{"compound": "thermal ALD of Mo on Mo(110) using MoO2Cl2 and CH3OH", "system": "doses: 10 Pa for 2 s then 100 Pa for 10 s, with 5 s purges", "method": "a mean-field microkinetic model on RPBE//rev-vdW-DF2 (worse than guessing on published processes)", "remark": "this model missed its lab check; saturation is unsure, as dense layers rebuild the surface; no growth of Mo; that may be false, as this functional puts deposition too far uphill", "net growth per cycle (GPC) of Mo at 100 °C [atoms/nm²]": 0.00, "net growth per cycle (GPC) of Mo at 200 °C [atoms/nm²]": 0.00, "net growth per cycle (GPC) of Mo at 300 °C [atoms/nm²]": 0.00, "net growth per cycle (GPC) of Mo at 400 °C [atoms/nm²]": 0.00}